Calculated properties

PET-OMat-S (machine-learned potential) run on Hg2Cd3S4Te [R3m] finished: lowest optical phonon frequency at Γ (imaginary shown as negative) = 16.69 1/cm
r²SCAN run on SrB6 [Pm-3m], -1.5% uniaxial strain along [110] finished: lowest optical phonon frequency at Γ (imaginary shown as negative) = 162.7 1/cm
GGA-PBEsol run on platinum(II) sulfide [P4_2/mmc, no. 131], (001) biaxial strain, ε = -0.75% finished: lowest optical phonon frequency at Γ (imaginary shown as negative) = 107.5 1/cm
PET-MAD-S 1.6 (machine-learned potential) run on V3MoC4 [I4/mmm] finished: lowest optical phonon frequency at Γ (imaginary shown as negative) = -70.47 1/cm
PET-MAD-S 1.6 (machine-learned potential) run on Ag2CdSiS2Se2 [C2, no. 5] finished: lowest optical phonon frequency at Γ (imaginary shown as negative) = 28.01 1/cm
PET-OMat-S (machine-learned potential) run on Fe7Ru3PdNi3 [P4mm, no. 99] finished: lowest optical phonon frequency at Γ (imaginary shown as negative) = 44.95 1/cm
PET-OMAD-S (machine-learned potential) run on Ta2W3Pb [Cmmm] finished: lowest optical phonon frequency at Γ (imaginary shown as negative) = 44.77 1/cm
PET-OMat-S (machine-learned potential) run on Ca8Cu [Fm-3m, no. 225] finished: lowest optical phonon frequency at Γ (imaginary shown as negative) = 65.78 1/cm
EAM (force field) run on Ta3Co4Al [P4/mmm, no. 123] finished: lowest optical phonon frequency at Γ (imaginary shown as negative) = 102.8 1/cm
SevenNet-l3i5 (machine-learned potential) run on PdPt3Al8 [Pm-3m] finished: lowest optical phonon frequency at Γ (imaginary shown as negative) = 60.18 1/cm
PET-OMat-S (machine-learned potential) run on RbRhS2 [R-3m] finished: lowest optical phonon frequency at Γ (imaginary shown as negative) = 75.31 1/cm
SevenNet-0 (machine-learned potential) run on La2NiCu [Fm-3m, no. 225] finished: lowest optical phonon frequency at Γ (imaginary shown as negative) = 20.90 1/cm